Benchmark for monoclinic ReO2

### Formation energy
| source | value | notes |
|---|---|---|
| DFT (r2SCAN) | -1.558 eV/atom | calculated |
| DFT-PBE | -1.382 eV/atom | calculated |
| expt. | -432.6 kJ/mol, or -1.495 eV/atom | formation enthalpy, monoclinic, 298 K |

### Density
| source | value | notes |
|---|---|---|
| DFT (r2SCAN) | 11.14 g/cm³ | calculated |
| DFT-PBE | 10.99 g/cm³ | calculated |
| expt. | 11.4 g/cm³ | distorted rutile |